First-principles data

amorphous Al2O3 with 7.2×10¹⁴ OH/cm², reaction [C2H5O]* + Mo(NtBu)2(NMe2)2 → NMe2* + [C2H5O]Mo(NtBu)2(NMe2) (Mo(NtBu)2(NMe2)2 = bis(tert-butylimido)bis(dimethylamido)molybdenum) at a full inhibitor layer of ethanol (bound by EtOH + OH* → C2H5O* + H2O; 5.4 per nm²), less one molecule per cell,, supercell area 1.11 nm², p_gas = 10 Pa
functional: transition-state theory on ωB97M-V//r2SCAN+rVV10
remark: not checked against measurements; crowded by its periodic images; from a constrained structure, not a true saddle; in the adsorbed product the ligand only bridges to the surface; one patch of a glass that a learned potential made; the constraint may raise the top; the slab has a lower form; with estimated vibrations
log10 of the net rate per site in s⁻¹, ignoring competing reactions (150 °C): -15.6
log10 of the net rate per site in s⁻¹, ignoring competing reactions (250 °C): -14.1
log10 of the net rate per site in s⁻¹, ignoring competing reactions (350 °C): -13.1

F⁻ formation from gaseous CH2FCHF by electron-induced ion-pair dissociation, leaving C2H3F⁺, parent molecule: 1,2-difluoroethyl radical
functional: CCSD(T)//ωB97X-D3(BJ)
remark: not checked against measurements
thermochemical threshold energy at 0 K: 8.84 eV

bare W(110), ordered monolayer of the thiol C6H6S (R-SH → RS* + ½ H2, R = phenyl), 4.72 molecules per nm², 2 per cell
functional: optB88-vdW on rev-vdW-DF2 geometries
remark: not checked against measurements
reaction energy per molecule (from the uncoated surface and the gas, negative if favourable): -2.74 eV

Sn–O bond rupture upon OH⁻ attack on the Sn-silicate model compound Sn(OH)3-OSi(OH)3 in aqueous media, 3 more waters included explicitly, 1 mol dm⁻³ etchant, proceeds by hydrolysis
functional: r2SCAN-D4/SMD//B3LYP-D4
remark: this method missed its lab check; no saddle was found, so a constrained structure stands in for it; includes the metal's uptake of water; the metal may hold too few waters; forms with a further bridge, which can be much lower, were left out
Gibbs energy of the transition state relative to the separated reactants (Sn-O breaks, 25 °C): -74.6 kJ/mol

H-terminated Si(111) (one H per surface Si atom), etch step (*Si)3Si• + CH2F2(g) → (*Si)3SiF + CH2F(g) (the dangling bond taking F from CH2F2), 1.15 nm² slab model
functional: HSE06-D3(BJ)//r2SCAN+rVV10
remark: this method missed its lab check on barriers; semilocal DFT tends to lower or remove radicals' barriers
activation barrier (from the adsorbed state): 1.24 eV
transition-state energy (relative to the separated reactants): 1.07 eV
reverse barrier (from the adsorbed products): 1.69 eV
overall barrier (largest rise from any state to a later one, desorption included): 1.24 eV

OH-terminated α-cristobalite SiO2(101) bearing 4.9 single Si–OH groups per square nanometer, Cl atom (bonded to Al; accepting 2 H bonds from O) of intact adsorbed AlMe2Cl, surface coverage 0.61 nm⁻²
functional: PBEsol ΔSCF on r2SCAN+rVV10 geometries
remark: its lab check passed, but had no case like this
core-level Cl 2p3/2 binding energy (from the vacuum level of the adsorbate-free surface, calibrated to one measured line): 204.65 eV

gas-phase dissociation TiCp(NH2) → TiCp + NH2
functional: ωB97M-V//ωB97X-D3(BJ)
remark: not checked against measurements; a ground state's spin is unsure
bond dissociation energy at 0 K: 4.27 eV

a W vacancy in a stack of monoclinic HfO2(010) between W(110) electrodes with 5.6 more O per nm², in the electrode's outer plane at interface 1, at a site bonded to 1 O + 10 W, 9.4×10¹³ per cm²
functional: PBEsol
remark: one site in one model; not checked against measurements
formation energy at the electrode's Fermi level (against bcc W): 1.84 eV

Si3≡Si• dangling bond near the HfO2/Si(001) interface, 0.6 Å into the Si from interface 1, the upper (001) face of Si against HfO2, total charge 0, reaction: Si• + H2 → Si-H + H
functional: r2SCAN+rVV10 + transition-state theory with a kT/h prefactor
remark: one path at one site in one model; the released atom ends up bonded, not free; the same calculation in HSE06 missed its lab check
log10 of the zero-point-corrected forward rate per second (at 125 °C): 1.7
log10 of the zero-point-corrected forward rate per second (at 400 °C): 6.5
log10 of the zero-point-corrected reverse rate per second (at 125 °C): 5.6
log10 of the zero-point-corrected reverse rate per second (at 400 °C): 8.8

all-amorphous Al2O3-on-InGaZn4O7 stack, O atom (bonded to 3 Al at 1.77 to 1.92 Å; 5.0 Å into the amorphous Al2O3 from the interface) in a stack
functional: PBEsol ΔSCF on HSE06 geometries
remark: atoms' shifts narrowly missed their lab check; one small model of the interface; includes this model's interface dipole
core-level O 1s binding-energy shift (relative to the mean line inside the amorphous InGaZn4O7): 0.16 eV
initial-state part of the O 1s shift (relative to the mean line inside the amorphous InGaZn4O7): -1.24 eV
final-state (screening) part of the O 1s shift (relative to the mean line inside the amorphous InGaZn4O7): 1.40 eV

the gas-phase dissociative electron attachment e⁻ + PHCl2 → PHCl⁻ + Cl
functional: PBE0-D3(BJ)//ωB97X-D3(BJ)
remark: not checked against measurements
thermochemical threshold energy at 0 K: 1.97 eV

a single Cu adatom on Co(0001) with Ge in a quarter of its top layer
functional: r2SCAN+rVV10
remark: this method missed its lab check on metal adatoms; the added element's arrangement is assumed
adsorption energy from the free atom (negative if bound): -2.888 eV

Ge(100)-(2×1):Cl with one Cl on each dimer atom, etch step Cl2(g) → Cl (held as an anion, near the surface but with no covalent bond to it) + Cl (on the site's own Ge and its neighbour Ge), with the surface's Ge-Ge parted (the first reaction of Cl2 near the Ge-Ge back bond of (*Ge)2(*GeCl)GeCl), A = 1.28 nm² per surface cell
functional: rev-vdW-DF2//r2SCAN+rVV10
remark: r2SCAN+rVV10 missed its lab check on barriers; another bond may react more easily; the saddle covers only part of the step
activation barrier (from the adsorbed state): 0.31 eV
transition-state energy (relative to the separated reactants): 0.14 eV
reverse barrier: 0.33 eV
overall barrier (largest rise from any state to a later one): 0.31 eV

β-Si3N4 (P63/m), hydrogen-boron pair (H_i–B_Si), charge 0, atom: N with 3 Si at 1.75 Å, 2.0 Å from the defect
functional: PBEsol ΔSCF on r2SCAN geometries
remark: such values missed their lab check
core-level N 1s binding-energy shift (relative to the same site in the perfect crystal): 0.19 eV
core-level N 1s binding-energy shift (relative to the mean over N's sites in the perfect crystal): -0.10 eV

magnesium–silver neutral-atom pair in isolation, lowest electronic state found, relative to the separated-atom limit
functional: scalar-relativistic CCSD(T)
remark: not checked against measurements
interaction energy (1.1 Å apart): 62.72 eV
interaction energy (1.2 Å apart): 39.83 eV
interaction energy (1.3 Å apart): 25.55 eV
interaction energy (1.4 Å apart): 16.53 eV
interaction energy (1.5 Å apart): 10.73 eV
interaction energy (1.6 Å apart): 6.908 eV

AlN, arsenic dopant on an aluminum site, charge 0, atom: Al with 5 N at 1.93 to 2.06 Å, 4.7 Å from the defect
functional: PBEsol ΔSCF on r2SCAN geometries
remark: such values missed their lab check, which had only other elements
core-level Al 2p binding-energy shift (relative to the perfect crystal): -0.28 eV